Calculated properties

Calculations on an As2Mg2Sr(11-20) slab (P-3m1) (4.4 Å thin film) with HISS (remark: doubtful: it includes the strain energy of another functional's geometry) yield a γ_surf of 0.78 J/m2.
With r2SCAN, we obtain for a neutral oxygen monovacancy (VO) in LaO6PbSb (P312) (27 atoms/cell) a calculated widest band gap in the vicinity of the Fermi level of 2.131 eV and a calculated energy gap between occupied and unoccupied states of 2.131 eV.
Calculations on Co5Mn4Ni (P4/mmm) with HSE06 (remark: doubtful: the cell isn't fully relaxed) yield a DOS near EF (about ±0.4 eV) of 0.489 states/eV per atom, a near-EF spin polarization of -54.44 % and a largest atomic spin magnetic moment of 3.816 Bohr magnetons.
With mBEEF, we obtain for Al8CaSr3 (P3m1) a DOS near EF (about ±0.4 eV) of 0.452 states/eV per atom.